Hf(NMe2)4 adsorbed on hydroxylated wurtzite ZnO(0001), with 5.6 bridging OH per nm², non-dissociative adsorption, θ = 0.92 nm⁻² by r2SCAN+rVV10 (remark: the slab has an unscreened polarization field; a bond of the surface opens) → adsorption-induced deformation energy of the surface 2.12 eV, deformation energy of the adsorbate 2.20 eV, adsorbate-surface interaction energy E_int at the adsorbed geometry -7.66 eV, change in nonlocal dispersion energy on adsorption -1.06 eV
reaction Ti(NH3)CpCl3* → Ti(HCl)(NH2)CpCl2* on N/Ti-terminated TiN(100) by RPBE//rev-vdW-DF2 (remark: this method puts whole depositions too far uphill) → reaction energy for separately adsorbed reactants and products 1.28 eV
Si(100)-(2×1):Cl with Cl–Si–Si–Cl dimers, O atom (bonded to Ru; one of 2 alike) of intact adsorbed RuO4, areal coverage of 0.85 per square nanometer by r2SCAN on r2SCAN+rVV10 geometries (remark: at best metastable, as a reacted form is lower; a bond of the surface opens) → ground-state Bader charge of O -0.58 e
dissociative electron attachment to gas-phase GaH3(AsH3) yielding H⁻ and GaH2(AsH3) by PBE0-D3(BJ)//ωB97X-D3(BJ) (remark: not checked against measurements) → E_th (thermochemical, 0 K) 2.71 eV
gaseous TaCl3(OCH2CF3), name: trichloro(2,2,2-trifluoroethoxo)tantalum by ωB97M-V//ωB97X-D3(BJ) (remark: not checked against measurements; spin-contaminated) → adiabatic electron affinity (EA_a) 1.93 eV
the gas-phase reaction Cu(hfac)2(PH3) → Cu(hfac)2 + PH3, hfac: hexafluoroacetylacetonato by a collision-limit estimate on PBE0-D3(BJ) (remark: not checked against measurements) → log10(k∞,max/s⁻¹) at 200 °C 12.7
decomposition of surface-bound Ru(CH2CHCHCH2)(CO)3 to surface-bound Ru(CH2CHCHCH)(CO)3 and hydrogen adatom on Ru(0001) by RPBE//rev-vdW-DF2 (remark: this method puts whole depositions too far uphill) → reaction energy for separately adsorbed reactants and products -0.28 eV
amorphous Si2N2O terminated with 1.7 NH2, 3.4 OH and 3.4 NH groups per nm², etch step (*NH)2(*O)Si(OH) + HF(g) + H2O(g) → (*NH)(*O)SiF(OH) + *NH2 + H2O(g) (HF breaking the Si-N back bond, with H2O as the proton's relay), cleavage of the 1.73 Å bond of the Si initially coordinated by O at 1.62 and 1.66 Å and N at 1.70 and 1.73 Å, cell area 1.18 nm² by r2SCAN+rVV10 (remark: one patch of a glass that a learned potential made; one site of one small amorphous model; the surface is metastable, as it has a lower form) → ZPE correction to E_a (adsorbed state → TS) -0.02 eV, ΔZPE (separated reactants → TS) 0.15 eV, zero-point correction ΔE_ZPE to the adsorption energy of the co-adsorbed reactant pair 0.17 eV
amorphous Si3N4, surface groups: 4.3 NH2/nm² + 4.3 NH/nm², bis(ethylcyclopentadienyl)ruthenium adsorbed on a full inhibitor layer of CF3COOH (bound by CF3COOH + NH2* → C2O2F3* + NH3; 3.4 per nm²), lateral cell area: 1.16 nm² by r2SCAN+rVV10 (remark: not checked against measurements; one patch of a glass that a learned potential made; the slab has a lower form) → ΔE_ads for the molecularly adsorbed state (negative = stable) -0.79 eV
bare Cu(111) slab, reaction HfCp(NMe2)3 → Hf(C5H5)(NMe2)2* + NMe2* (HfCp(NMe2)3 = (cyclopentadienyl)tris(dimethylamido)hafnium) at a full inhibitor layer of 1,3-dimethylimidazol-2-ylidene (bound by IMe → C5H7N2* + ½ H2; 3.4 per nm²), 1.48 nm² surface unit cell, gas-phase pressure of 10 Pa by transition-state theory on optB88-vdW//r2SCAN+rVV10 (remark: not checked against measurements; a surface atom is drawn up, over an unknown barrier; from a constrained structure, not a true saddle; the final products' energy is unknown; with estimated vibrations) → log10 of the site-normalised net rate (s⁻¹) at 150 °C, parallel reactions not considered -31.5, log10 of the site-normalised net rate (s⁻¹) at 250 °C, parallel reactions not considered -26.5, log10 of the site-normalised net rate (s⁻¹) at 350 °C, parallel reactions not considered -23.1
non-crystalline InGaZnO4 carrying 6.9 OH per nm² of surface, surface Zn atom (bonded to 4 O, and to O of the adsorbate; 2.5 Å below the adsorbate-free surface's top heavy atom) beside reacted CO (turned into CHO2 (with OH from the slab, on In and Zn)), areal coverage of 0.86 per square nanometer by PBEsol ΔSCF on r2SCAN+rVV10 geometries (remark: its lab check passed, but had no case like this; one small patch, and a learned potential made the glass; the surface is metastable, as it has a lower form; its calibration, in a metal, may not carry over; other products may be lower) → BE(Zn 2p3/2) relative to E_vac of the surface prior to adsorption (single-line experimental calibration) 1025.84 eV
intermediate of the gas-phase ligand exchange RhCp(CO)2 + AlCl3 → RhCl(CO)2 + AlCpCl2, spin multiplicity 1, containing both the breaking and the forming bonds by PW6B95-D3(BJ)//ωB97X-D3(BJ) (remark: not checked against measurements) → enthalpy at 298 K with respect to the infinitely separated reactants -29.5 kJ/mol